Computed values

According to r2SCAN+rVV10, Y6As2TeSe3 in #12 has a formation energy of -1.93 eV per atom. According to r2SCAN, Mg5MnPt6 in Immm has a formation energy of -0.87 eV per atom. At the r2SCAN+rVV10 level, Sc7BBr12 in R-3 shows a formation energy of -1.74 eV per atom. According to r2SCAN, MgZnTe2O6 in #15 has a formation energy of -1.55 eV per atom.